Simulation summary

compound	space group	case	method	lattice thermal conductivity along the most conductive direction at room temperature (BTE, r2SCAN) [W/m·K]	isotropic average of the lattice thermal conductivity tensor at room temperature without isotopic disorder (phonon Boltzmann equation, r2SCAN meta-GGA) [W/m·K]	4-phonon to total scattering rate ratio for heat-carrying modes (phonon BTE, r2SCAN, 300 K) [%]	phonon mean free path at 50% cumulative lattice thermal conductivity at room temperature (BTE, r2SCAN) [nm]	lattice thermal conductivity along the a axis at room temperature from the Boltzmann transport equation with r2SCAN [W/m·K]	BTE-calculated b-direction phonon thermal conductivity κph at room temperature in r2SCAN [W/m·K]
Cu2ZnGe5P8	#81	temperature: 300	r2SCAN+rVV10	41.75	44.69	10.0	352.8	41.75	41.75